Computed values

Task: estimate the r2SCAN meta-GGA result for Cu6Zn8Ge (R-3).
Answer: Ge NQCC (absolute value) 67.8 MHz and highest Ge NQR frequency 11.3 MHz

Q: What does r2SCAN+U give for TlMo6O17 (P-3m1)?
A: The nearest-neighbour bond length d(Mo–O) is 1.73 Å and the nearest-neighbour bond length d(Tl–O) is 2.97 Å.

Q: What does GW (G0W0 from r2SCAN) give for orthorhombic BeSnAsP (I2<sub>1</sub>2<sub>1</sub>2<sub>1</sub>, No. 24)?
A: The calculated E<sub>g</sub> (direct) is 1.73 eV, the renormalisation factor Z at the valence-band maximum is 0.78, the quasiparticle renormalization factor Z at the CBM is 0.79, the calculated fundamental gap including spin–orbit effects is 1.52 eV and the calculated SOC-corrected minimum direct gap is 1.67 eV.

Q: What does r2SCAN meta-GGA give for Sc8C3NS4 (R-3m)?
A: The elastic constant C<sub>11</sub> is 273 GPa, the elastic constant C<sub>12</sub> is 73.8 GPa, the elastic constant C<sub>13</sub> is 68.3 GPa, the elastic constant C<sub>33</sub> is 265 GPa, the elastic constant C<sub>44</sub> is 105 GPa and the elastic constant C<sub>14</sub> is -8.9 GPa.

Task: estimate the HSE06 hybrid DFT result for monoclinic Na<sub>3</sub>Al(HPO<sub>4</sub>)(PO<sub>4</sub>)(OH) (C2/m, No. 12).
Answer: calculated band gap 6.48 eV

Task: estimate the r2SCAN + spin-orbit coupling result for monoclinic SrAlB<sub>3</sub>O<sub>6</sub>F<sub>2</sub> (P2<sub>1</sub>/c, No. 14).
Answer: hole-band spin splitting 0.00 meV, k-linear spin-splitting coefficient of the valence band 0.00 eV Å, spin-splitting energy ΔE (CB) 0.00 meV and k-linear conduction-band spin-splitting coefficient 0.00 eV Å

Task: estimate the r2SCAN+rVV10 result for cubic Cs<sub>2</sub>AgAmCl<sub>6</sub> (Fm-3m, No. 225).
Answer: electron density-of-states effective mass 4.1 m₀, N<sub>c</sub> at 300 K 2.1e+20 cm⁻³, energy separation to the next conduction band of the same spin 2.58 eV, effective mass (holes) 4.1 m₀, effective hole mass for density of states calculations 5.4 m₀ and valence band effective density of states N<sub>v</sub> at 300 K 3.1e+20 cm⁻³

Q: What does r2SCAN meta-GGA give for ScHf4Ti (C2)?
A: The volume-normalised absorption cross-section of a small spherical particle in water over 400–700 nm is 12 μm²/μm³ and the volume-normalised absorption cross-section of a small spherical particle in water over 700–1350 nm is 4.9 μm²/μm³.

Q: What does r2SCAN+rVV10 give for monoclinic La<sub>4</sub>PtSe<sub>2</sub>S (P2/m, No. 10)?
A: The calculated band gap is 0.00 eV.

Q: What does r2SCAN+rVV10 give for orthorhombic ordered Rb<sub>0.5</sub>Li<sub>0.5</sub>CuCl<sub>2</sub> (I222, No. 23)?
A: The avg. Bader charge (Rb) is 0.86 e, the avg. Bader charge (Li) is 0.90 e, the avg. Bader charge (Cu) is 0.55 e and the avg. Bader charge (Cl) is -0.72 e.

Q: What does r2SCAN meta-GGA give for monoclinic ZnAl<sub>2</sub>(SeO<sub>3</sub>)<sub>4</sub> (Pc, No. 7)?
A: The bulk modulus divided by modulus of rigidity is 1.87, the v<sub>l</sub> is 5.30 km/s, the transverse sound velocity is 2.96 km/s, the average sound velocity is 3.30 km/s, the Debye temperature is 417 K and the κ<sub>L</sub>,min is 1.1 W/m·K.

Task: estimate the r2SCAN shifted to the HSE06 gap + spin-orbit coupling result for tetragonal K<sub>3</sub>TlI<sub>4</sub> (I4/mmm, No. 139).
Answer: ordinary index n<sub>o</sub> at 589 nm (E ⊥ c) 2.04 and n<sub>c</sub>(589 nm) 1.97

Q: What does r2SCAN meta-GGA give for tetragonal HfPdAu (P4/nmm, No. 129)?
A: The Hf 5d orbital occupancy per atom is 3.0, the E<sub>F</sub>-referenced center of mass of the occupied Hf 5d partial DOS is -3.04 eV, the Pd 4d orbital occupancy per atom is 9.2, the E<sub>F</sub>-referenced center of mass of the occupied Pd 4d partial DOS is -3.50 eV, the Au 5d orbital occupancy per atom is 9.5 and the E<sub>F</sub>-referenced center of mass of the occupied Au 5d partial DOS is -5.37 eV.

Q: What does r2SCAN meta-GGA give for Gd3Pt2Tl3 (P-62m)?
A: The E<sub>f</sub> is -0.81 eV per atom.

Task: estimate the r2SCAN+U result for Li8NpO6 (R-3).
Answer: E<sub>f</sub> -2.35 eV per atom

Q: What does r2SCAN meta-GGA give for rhombohedral Zr<sub>8</sub>C<sub>4</sub>ON<sub>3</sub> (R-3m, No. 166)?
A: The volume-normalised absorption cross-section of a small spherical particle in water over 400–700 nm is 31 μm²/μm³ and the volume-normalised absorption cross-section of a small spherical particle in water over 700–1350 nm is 6.0 μm²/μm³.

Task: estimate the r2SCAN meta-GGA result for SrAu3In3 (Pmmn).
Answer: unscreened plasma energy of the conduction electrons 4.77 eV, smallest principal Drude plasma energy ħω_p 4.26 eV, first (lowest) plasmon energy 10.98 eV, negative of the ratio of the real to the imaginary part of the permittivity at 633 nm 0.92, solar absorptance α<sub>s</sub> (opaque) 30 % and VLT (10 nm film) 29 %

Q: What does r2SCAN+rVV10 give for trigonal LaHgTc<sub>2</sub>O<sub>8</sub> (P-3m1, No. 164)?
A: The nearest-neighbour bond length d(Tc–O) is 1.70 Å, the nearest-neighbour bond length d(La–O) is 2.40 Å and the nearest-neighbour bond length d(Hg–O) is 3.11 Å.

Task: estimate the r2SCAN+U result for LiCaCrF6 (P312).
Answer: E<sub>f</sub> -3.51 eV per atom

Q: What does r2SCAN meta-GGA give for tetragonal Ir<sub>2</sub>HfAl (P4/mmm, No. 123)?
A: The volume per atom is 15.6 Å³ per atom.

Task: estimate the r2SCAN meta-GGA result for Y6InP2S3 (C2/m).
Answer: ⟨ε<sub>2</sub>^inter⟩ (800–2500 nm) 16

Q: What does r2SCAN meta-GGA give for orthorhombic TmCuS<sub>2</sub> (Pnma, No. 62)?
A: The hole effective mass along [010] is 0.75 m₀, the c-axis hole effective mass is 1.3 m₀ and the a-axis hole effective mass is 2.0 m₀.

Q: What does r2SCAN+rVV10 give for CsNiUS3 (Cmcm)?
A: The ħω_p is 1.35 eV, the Fermi velocity v<sub>F</sub> (rms) is 2.63 ×10⁵ m/s, the λ × ρ<sub>0</sub> is 70.8 ×10⁻¹⁶ Ω m², the plasma frequency along the direction where it is lowest is 0.08 eV, the largest principal value of ω<sub>p</sub> is 2.23 eV and the ρλ product along the best axis is 26.1 ×10⁻¹⁶ Ω m².

Task: estimate the r2SCAN+U+rVV10 result for trigonal Cr<sub>3</sub>SeBr<sub>7</sub> (P3m1, No. 156).
Answer: electron band mass 1.30 m₀